At the PBEsol+DMFT level, tetragonal ZrNbFe in P4/mmm (periodic 1/1 multilayer) shows a largest screened d-shell local moment in the paramagnetic phase of 0.744 Bohr magnetons, a largest instantaneous d-shell magnetic moment of 1.892 Bohr magnetons and a ratio of the quasiparticle effective mass to the band mass of 1.669.
According to PBEsol+DMFT, tetragonal RhPt2 in I4/mmm has a largest screened d-shell local moment in the paramagnetic phase of 0.248 Bohr magnetons, a largest instantaneous d-shell magnetic moment of 1.304 Bohr magnetons and a ratio of the quasiparticle effective mass to the band mass of 1.136.